## trigonal W$_{3}$MoS$_{7}$Se (P3m1, No. 156)
SCAN results
remark: doubtful: it includes the strain energy of another functional's geometry
formation energy: -0.86 eV atom⁻¹

## tetragonal Sn$_{2}$SeTe (P4/mmm, No. 123), (100)-plane biaxial strain: +0.75%
r2SCAN results
V/N: 30.2 Å3/atom

## tetragonal MnFeNi$_{6}$ intermetallic (P4/mmm, No. 123), (001)-plane biaxial strain: -1%
PBE results
cell length a: 3.524 Å
cell parameter along the c axis: 7.186 Å
density ρ: 8.617 g cm⁻³
mean NN distance: 2.492 Å
minimum first-shell distance around Ni: 2.492 Å
maximum first-shell Ni–neighbour separation r$_{max}$: 2.537 Å

## sphene (CaTiSiO$_{5}$) (C2/c, No. 15), (100)-plane biaxial strain: +1.5%
PBEsol results
cell length a: 6.565 Å
unit cell dimension b: 8.832 Å
cell parameter along the c axis: 7.158 Å
density ρ: 3.444 g cm⁻³
mean NN distance: 1.793 Å
minimum first-shell distance around O: 1.653 Å
expt.: unstrained CaTiSiO5 (titanite, C2/c): density 3.5 g/cm³